Calculated properties

## WMo3S8 (Imm2), neutral Mo vacancy (site 2 of 2), 24-atom cell, from the pure elements
PBE+D3(BJ) results
defect formation enthalpy ΔH<sub>f</sub>: 6.75 eV

## (11-20)-oriented CuPt-ordered GaP<sub>0.5</sub>As<sub>0.5</sub> surface, 8.0 Å thick film
PBE+D3(BJ) results
remark: doubtful: it includes the strain energy of another functional's geometry
E<sub>surf</sub>: 0.87 J/m²

## CrF<sub>3</sub> (R-3c), zinc substitutional on chromium (Zn<sub>Cr</sub>), with 25% zinc
r2SCAN results
net spin magnetization integrated over the cell: 8 μB
max. atomic spin moment m<sub>s</sub>: 2.728 μB

## ordered W<sub>0.5</sub>Mo<sub>0.5</sub>O<sub>2</sub>, 2D sheet
PBE results
ionisation energy: 6.48 eV